DFT results

Task: estimate the RPA@r²SCAN result for AlAs₂B₃P₂ (space group #42).
Answer: energy of mixing from B2AsP and Al2AsP in the P-4m2 structure 191.2 meV/atom